First-principles data

Task: estimate the PET-OMAD-S (machine-learned potential) result for tetragonal ScTi$_2$PtN in No. 140.
Answer: G$_H$ 95.71 GPa, E$_{Hill}$ 243.0 GPa, elastic stiffness constant C$_{11}$ 315.8 GPa, elastic stiffness constant C$_{12}$ 97.28 GPa, elastic stiffness constant C$_{13}$ 116.3 GPa and elastic stiffness constant C$_{33}$ 290.1 GPa

Task: estimate the SevenNet-0 (machine-learned potential) result for tetragonal Y$_2$CoAl$_4$Ge$_2$ in No. 139.
Answer: G$_H$ 25.66 GPa, E$_{Hill}$ 70.07 GPa, elastic stiffness constant C$_{11}$ 130.0 GPa, elastic stiffness constant C$_{12}$ 75.51 GPa, elastic stiffness constant C$_{13}$ 61.71 GPa and elastic stiffness constant C$_{33}$ 123.8 GPa

Task: estimate the SevenNet-l3i5 (machine-learned potential) result for hexagonal ZrTiPd$_6$ in No. 194.
Answer: G$_H$ 49.41 GPa, E$_{Hill}$ 135.1 GPa, elastic stiffness constant C$_{11}$ 249.4 GPa, elastic stiffness constant C$_{12}$ 133.7 GPa, elastic stiffness constant C$_{13}$ 124.8 GPa and elastic stiffness constant C$_{33}$ 259.0 GPa

Task: estimate the EAM (force field) result for monoclinic CoNiCu$_5$ in No. 15.
Answer: G$_H$ 59.52 GPa, E$_{Hill}$ 154.8 GPa, maximum phonon frequency at Γ (simulation cell) 293.2 cm^-1, ΔE$_{mix}$ vs. Immm Co$_2$Cu$_5$ and Immm Ni$_2$Cu$_5$ 0.104 meV/atom, Poisson's ratio ν$_H$ in the Hill approximation 0.300 and longitudinal sound speed in the polycrystalline material 4.840 km s⁻¹

Q: What does Stillinger-Weber (force field) give for monoclinic ZnCdHg$_3$S$_2$Te$_3$ in No. 6?
A: The G$_H$ is 17.83 GPa, the E$_{Hill}$ is 47.98 GPa, the maximum phonon frequency at Γ (simulation cell) is 407.3 cm^-1, the ΔE$_{mix}$ vs. R3m Cd$_2$Hg$_3$S$_2$Te$_3$ and R3m Zn$_2$Hg$_3$S$_2$Te$_3$ is 2.962 meV/atom, the Poisson's ratio ν$_H$ in the Hill approximation is 0.345 and the longitudinal sound speed in the polycrystalline material is 3.259 km s⁻¹.

Task: estimate the PET-MAD-S 1.6 (machine-learned potential) result for trigonal Ti$_3$VAl$_2$N$_2$ in No. 156.
Answer: G$_H$ 115.6 GPa, E$_{Hill}$ 272.0 GPa, elastic stiffness constant C$_{11}$ 263.0 GPa, elastic stiffness constant C$_{12}$ 39.16 GPa, elastic stiffness constant C$_{13}$ 91.24 GPa and elastic stiffness constant C$_{33}$ 307.1 GPa

Task: estimate the HSE result for AcLaTl2Te4 in P2/m.
Answer: G$_H$ 16.22 GPa, E$_{Hill}$ 40.76 GPa, Poisson's ratio ν$_H$ in the Hill approximation 0.257, longitudinal sound speed in the polycrystalline material 2.708 km s⁻¹, transverse wave speed c$_T$ in a polycrystalline solid 1.549 km s⁻¹ and Debye temperature (elastic) 150.5 K

Task: estimate the PET-OMat-S (machine-learned potential) result for Ti2Ni12AlGa in I4/mmm.
Answer: G$_H$ 90.48 GPa, E$_{Hill}$ 233.6 GPa, maximum phonon frequency at Γ (simulation cell) 326.2 cm^-1, ΔE$_{mix}$ vs. P4/mmm TiNi$_6$Ga and P4/mmm TiNi$_6$Al 0.686 meV/atom, Poisson's ratio ν$_H$ in the Hill approximation 0.291 and longitudinal sound speed in the polycrystalline material 6.152 km s⁻¹